DFT results

| crystal | theory | remark | result |
|---|---|---|---|
| Ti(NH)Br3(ads) on TiN(100) with N/Ti termination | rev-vdW-DF2 | - | d_N–H of the adsorbed species 1.02 Å |
| MoO2(HBr)(NH) bound to the (001) face of β-Mo2N terminated by both molybdenum and nitrogen | rev-vdW-DF2 | some starts fell apart, so it may be short-lived | d_N–H of the adsorbed species 1.02 Å; r_max(Mo–O), adsorbate-internal bonds 1.88 Å |